DFT results

compound, symmetry, system, theory, Bader charge of the Br atom (defect charge +1) [e], Bader charge of the Br atom (defect charge -1) [e]
stibnite Sb2S3, Pnma, "Br on S's site, on the 4c site with 3 Sb neighbours at a mean 2.75 Å", r2SCAN+rVV10, -0.54, -0.55